First-principles data

Q: What does r2SCAN+rVV10 give for NaIn7Sb7 [#156]?
A: The net spin moment is 0.00 μB/atom.